We ran HSE06 on Co₂As₂O₇ (C2/m) (pressure: 15 GPa) (remark: without LO-TO splitting) and found that its highest optical phonon frequency at Γ is 1095 1/cm.
We ran rVV10 on HgSnSe (Cmme) (+2% biaxial strain in the (001) plane) (remark: without LO-TO splitting) and found that its highest optical phonon frequency at Γ is 146 1/cm.
When LaBaI₅ (C2/c) is calculated with r2SCAN (remark: without LO-TO splitting), the highest optical phonon frequency at Γ is 137 1/cm.
We ran PBEsol on Y₂CdO₄ (Cmcm) (remark: without LO-TO splitting) and found that its highest optical phonon frequency at Γ is 555 1/cm.